Simulation summary

At the r²SCAN and r²SCAN+rVV10 level, C4H6FKN2O6S [P-1] shows an electronic part of the relative permittivity (εel) of 2.46, a lattice contribution to the static dielectric constant of 2.03, a refractive index of 1.57, a birefringence δ of 0.123, a below-gap reflectance of 0.049 and an electronic dipole polarizability of 16.5 Å³ per formula unit.